DFT results

manganese nickel tin sulfide (MnNi2SnS6) (space group Cm, No. 8) | rev-vdW-DF2 | ΔH_f -0.44 eV per atom
tantalum tungsten selenide (TaW3Se8) (space group Pmm2, No. 25) | DFT (LDA) (remark: doubtful: it includes the strain energy of another functional's geometry) | ΔH_f -0.66 eV per atom
Dy2Fe3B6 (space group Cmmm) | DFT-PBE | ΔH_f -0.49 eV per atom
nickel antimonide (NiSb) (space group F-43m, No. 216) | PET-OMat-S (machine-learned potential) | ΔH_f 0.20 eV per atom [measured: NiSb (P63/mmc): formation enthalpy = -20 kcal/mol (298 K)]